Simulation summary

Task: estimate the r2SCAN result for the (101̄0) facet of Ti₃Ni₃GeSi₂ in No. 189 (5.3 Å film).
Answer: calculated band gap E_g 0.00 eV